DFT results

| Crystal | Symmetry | Theory | Remark | Magnetic moment per atom [μB per atom] |
|---|---|---|---|---|
| Zr₃CdO | Pm3̄m, #221 | DFT (r2SCAN) | - | 0.00 |
| AsS2 | P21 | r²SCAN+rVV10 | - | 0.00 |
| TlSbSe₂ | C2/c, #15 | r²SCAN+rVV10 | - | 0.00 |
| BaAl2Sb4 | C2/m | r²SCAN+rVV10 | - | 0.00 |
| CdAs₂ | P4₃2₁2, #96 | r²SCAN+rVV10 | - | 0.00 |
| Co₃BeSi₄ | R3̄m, #166 | DFT (PBEsol) | - | 0.00 |
| FeCoSi₂ | P2₁, #4 | DFT (r2SCAN) | - | 0.26 |
| CsHgInSe3 | C2/c | r²SCAN+rVV10 | - | 0.00 |
| ScIn₄S₇ | C2/m, #12 | r²SCAN+rVV10 | - | 0.00 |
| AgI-IV | - | optB86b-vdW | - | 0.00 |
| NbTcGa₂Al₈ | P312, #149 | DFT (r2SCAN) | - | 0.00 |
| RbNbO2 | Pma2 | r²SCAN+rVV10 | - | 0.00 |
| Sm₄MgRh | F4̄3m, #216 | DFT (r2SCAN) | 4f moments left out | 0.00 |
| W | - | DFT (r2SCAN) | - | 0.00 |
| LiMgIn₃As₄ | P4̄m2, #115 | r²SCAN+rVV10 | - | 0.00 |
| Be₃Si₂O₇ | P2₁, #4 | DFT (r2SCAN) | - | 0.00 |
| BaSrPb | Pnma | DFT (r2SCAN) | - | 0.00 |
| ScZr₃Ru₄ | Pmm2, #25 | DFT (r2SCAN) | - | 0.00 |
| Ba₁₃O₁₂ | I4/m, #87 | optB86b-vdW | - | 0.00 |
| Zr₂CoCuSn₂ | P4̄m2, #115 | DFT (r2SCAN) | - | 0.00 |
| HfS | P6₃/mmc, #194 | DFT (r2SCAN) | - | 0.00 |
| BaBi₃O₄SeBr | P4/nmm, #129 | DFT (r2SCAN) | - | 0.00 |
| Ir₃Sn₃Ge₄ | Im3̄m, #229 | DFT (r2SCAN) | - | 0.00 |
| MgB₂N₂ | R3̄m, #166 | DFT (r2SCAN) | - | 0.00 |
| Ta₃Nb₃V₂Ir₈Ge₈ | P4̄, #81 | DFT (r2SCAN) | - | 0.00 |
| YTaOsPtSb2 | Pmn21 | DFT (r2SCAN) | - | 0.00 |
| HfTa₂Nb₅ | R3m, #160 | DFT (r2SCAN) | - | 0.00 |
| NaCuSiS3 | Cc | DFT (r2SCAN) | - | 0.00 |
| LiMg₂InSb₄ | Pc, #7 | r²SCANh | - | 0.00 |
| SrCrO₄ | P2₁/c, #14 | DFT (r2SCAN) | - | 0.00 |
| B₅C₂ | C2/c, #15 | r²SCAN+rVV10 | - | 0.00 |
| Ge₂V₂O₇ | C2/c, #15 | r²SCAN+U | - | 0.00 |